Computed values

formula, space group, case, functional, remark, net magnetization [μB/atom]
MnS, Fm-3m, "(001) surface plane, 14.9 Å thick", PBEsol, not the ground state, 2.11
rutile CrO2, -, "(100) surface plane, 8.9 Å thick", PBE, -, 0.67